With r2SCAN+U, we obtain for a K₂Mn(SO₄)₂·2H₂O(100) slab (#2) (O-terminated, with O, O and H beneath) a moment within spheres of topmost atoms (Mn) of 4.17 μB. Calculations on the (11-1) surface plane of manganese titanium oxide (MnTiO₄) (#14) (O-terminated, with MnTiO₂ beneath) with r2SCAN+U yield a moment within spheres of topmost atoms (Mn) of 2.50 μB. With r2SCAN meta-GGA, we obtain for the (100) surface of rock-salt MnN (Fm-3m) (ending in MnN over MnN) a moment within spheres of topmost atoms (Mn) of 3.49 μB. Calculations on the (100) surface of EuPt2 (Fd-3m) (ending in half a plane of Eu over 2 Pt) with r2SCAN meta-GGA yield a moment within spheres of topmost atoms (Eu) of 6.90 μB. With r2SCAN meta-GGA, we obtain for an Yb₂(C₂O₄)(HPO₃)₂·4H₂O(010) slab (#2) (H-terminated, with O, O, H, H and P beneath) a moment within spheres of topmost atoms (Yb) of 0.93 μB. With r2SCAN+rVV10, we obtain for a silver chromium thiophosphate(010) slab (#13) (Ag-terminated, with 2 S beneath) a moment within spheres of topmost atoms (Cr) of 2.71 μB. Calculations on the (0001) surface plane of chromium titanium sulfide (CrTi₃S₆) (#148) (terminated by half a layer of Cr, with 3 S beneath) with r2SCAN meta-GGA yield a moment within spheres of topmost atoms (Cr) of 3.52 μB. With r2SCAN meta-GGA, we obtain for the (1-10) surface plane of BaFe₂IrO₆(O₂) (#2) (O-terminated, with O beneath) a moment within spheres of topmost atoms (Fe) of 3.43 μB and a moment within spheres of topmost atoms (Ir) of 0.60 μB.